Simulation summary

formula & space group & system & observed & functional & remark & result \\
\hline
FeSi2 & - & film with its surfaces parallel to the (110) planes, about 8 Å thick & - & DFT-PBEsol & - & lattice parameter along the a axis 3.775 angstrom; b 5.338 angstrom; average nearest-neighbor distance ⟨d_NN⟩ 2.312 angstrom; vertical height h between the lowest and highest atoms 5.971 angstrom \\
monoclinic Mg8Pt4Pd2ZnIn & No. 10 & - & - & DFT-HSE06 & - & formation energy per atom -0.74 eV/atom \\
rhombohedral Ir2Co5 & No. 166 & (11-20)-oriented surface, 3.9 Å film & - & PBEsol+DMFT & - & largest long-lived d-shell local moment in the paramagnetic state 1.286 Bohr magnetons; maximum equal-time d-shell moment 1.789 Bohr magnetons; quasiparticle mass enhancement 2.788 \\
orthorhombic LaPt3Al2 & No. 63 & La_i^{×} defect, 24-atom cell, from the pure elements & - & revTPSS & doubtful: it includes the strain energy of another functional's geometry & formation energy E_f 1.69 eV \\
orthorhombic ordered ZnS0.25Te0.75 & No. 38 & Sb_Te defect (site 1 of 2), 1 in 12 & - & r2SCAN+SOC & doubtful: it includes the strain energy of another functional's geometry & ΔE_sub 1.52 eV \\
rhombohedral Mg4Cu2Zn & No. 166 & - & - & PET-OMAD-S (machine-learned potential) & - & elastic stiffness constant C44 21.62 GPa; Voigt-Reuss-Hill Poisson ratio ν_VRH 0.331; longitudinal wave velocity of the polycrystalline aggregate 4.564 km s⁻¹; transverse wave speed c_T in a polycrystalline solid 2.294 km s⁻¹; Debye temperature from elastic wave velocities 296.0 K \\
2H-SnS2 & No. 164 & Si_Sn defect, 5.56% Si & undoped SnS2 (P-3m1): band gap 2.31 eV & DFT-HSE06 & - & theoretical largest energy gap near the Fermi level 2.345 eV; theoretical HOMO-LUMO gap 2.345 eV \\
monoclinic Y4C2Te & No. 11 & I_Te defect, 1 in 4 & - & r2SCAN+SOC & doubtful: it includes the strain energy of another functional's geometry & ΔE_sub 1.20 eV \\
rhombohedral ZrTi6Ge4 & No. 166 & - & - & DFT-PBEsol & - & lowest optical-branch frequency at the BZ center (negative for an imaginary mode) 87.60 cm^-1 \\
tetragonal ScAlGe & No. 129 & (100)-oriented surface, 3.9 Å film & - & r2SCAN+SOC & - & theoretical electronic band gap 0.00 eV \\
rhombohedral Sn3Ge11 & No. 160 & Si_Sn defect (site 2 of 3), 1 in 9 & - & DFT-r2SCAN & - & electronic density of states near the Fermi level (within about 0.4 eV) 0.042 states/eV per atom \\
trigonal ordered Ge0.75Si0.25 & No. 156 & - & - & DFT-HSE06 & - & theoretical largest energy gap near the Fermi level 0.697 eV; theoretical HOMO-LUMO gap 0.697 eV \\